DFT results

clean W(110), ordered monolayer of the carboxylic acid C12H25NO2 (R-COOH → RCOO* + ½ H2, R = 11-aminoundecyl), grafting density 4.72 molecules/nm², 1 per simulation cell
functional: rev-vdW-DF2
remark: this kind of calculation missed its lab check; such tilts were far too large; a carboxylate has bent over, and binds through its carbon too
cant angle of the chains from the surface normal: 35 °

neutral Si–N hydrolysis of Si(OH)$_3$-NHSiH$_3$ (Si3N4 cluster model) in water, neat H₂O, 4 added explicit H₂O, associative route other than the lowest-lying one located
functional: PBE0-D3(BJ)/SMD//B3LYP-D4
remark: this method missed its lab check; ωB97M-V's Si-N barriers are far below those from measured etch rates
Δ‡G at 25 °C (greatest increase from the reactants or any preceding local minimum): 85.0 kJ mol⁻¹